DFT results

Calculations on LaRhGe (P-6m2, No. 187) with r2SCAN yield a resistivity times mean free path, ρλ (in the basal plane) of 11.58 10⁻¹⁶ Ω m² and a resistivity times mean free path, ρλ (along c) of 13.26 10⁻¹⁶ Ω m². With PBEsol+D3, we obtain for KInSiGeO6 (C2, No. 5) a mean electron mass of 0.38 m_e. With rev-vdW-DF2+SOC, we obtain for BaCoNiP2 (I-4m2, No. 119) a net moment of 0.09 μB/atom. With optB88-vdW, we obtain for HfZr3B4 (Cm, No. 8) (remark: doubtful: it includes the strain energy of another functional's geometry) an energy of formation of -0.69 eV/atom. Calculations on Na2MoO2Se2 (C2/c) with PBEsol (remark: doubtful) yield a hole mass (harmonic mean over directions) of 1.601 m_e. With PBEsol, we obtain for Al4P2AsSb (P3m1, No. 156) a transverse speed of sound in a polycrystal of 3.356 km/s and an elastic Debye temperature of 391.3 K. Calculations on CaAsO2Cl (P21/m, No. 11) with r2SCAN yield a mean distance from the As site to its 4 nearest neighbours of 1.958 Å. With HSE06+D3(BJ), we obtain for Cu2SnGeO6 (Pmm2, No. 25) (remark: not the ground state) a calculated band gap of 2.50 eV. With HSE06, we obtain for RaCd2Sb2 (P-3m1, No. 164) (at 6 GPa) a change in volume of -11.14 %. Calculations on TaWMoP3 (R3) with PBEsol+DMFT yield a largest lasting moment of a d shell in the paramagnet of 0.110 μB, a largest instantaneous moment of a d shell of 1.733 μB and a mass enhancement of the quasiparticles of 1.043. Calculations on stannite Ag2ZnSiSe4 (I-42m, No. 121) with r²SCAN+D3(BJ)-ATM (remark: doubtful) yield a static permittivity of 9.9. With HSEsol, we obtain for KLa2NbO6 (C2/m, No. 12) (-1% biaxial strain in the (001) plane) a calculated smallest direct gap of 5.222 eV, an energy relative to the unstrained cell of 2.119 meV/atom and a mean in-plane stress, positive in tension of -2.242 GPa.